Calculated properties

Crystal & System & Method & Remark & Threshold recoil energy [eV] & Ratio of the threshold recoil energy to the frozen-atom removal energy \\
\hline
(100) silicon substrate, originally bare with buckled dimers in a p(2×2) pattern, that has taken up 3.4 × 10¹⁴ Cl atoms cm⁻² & recoil ejection of Cl from the surface, kick along the outward normal to the Cl atom, which has 1 Cl-Si bond to the surface and is outermost, 1.18 nm² cell at 0 K & r2SCAN molecular dynamics & this method missed its lab check on differences between elements' cohesive energies & 5.05 & 1.24 \\